{"compound": "α-cristobalite SiO2(101) with 4.9 single silanols per nm²", "system": "C atom (in C5MoO5; bonded to O and Mo; C-O 1.15 Å, C-Mo 2.04 Å; one of 4 alike) of the adsorbed product of the step Mo(CO)6 → Mo(CO)5* + CO, coverage 0.61 per nm²", "method": "PBEsol ΔSCF on r²SCAN+rVV10 geometries", "remark": "not checked against measurements; the product may have lower forms", "core-level C 1s binding-energy shift (relative to C bonded to O and Mo in gaseous hexacarbonylmolybdenum) [eV]": -1.13}
{"compound": "(2×1)-reconstructed Si(100) surface with one Si–OH and one Si–H per dimer, all Si–OH on the same side of the row", "system": "C atom (in C11H24N3Zr; bonded to 3 H and N; C-N 1.47 Å; one of 4 alike) of reacted ZrCp(NMe2)3 (turned into C11H24N3Zr (with H from the slab, on O)), surface coverage 0.85 nm⁻²", "method": "PBEsol ΔSCF on r²SCAN+rVV10 geometries", "remark": "not checked against measurements; other products may be lower", "C 1s CLS w.r.t. C coordinated to 3 H and 1 N in the free CpZr(NMe2)3 molecule [eV]": -0.49}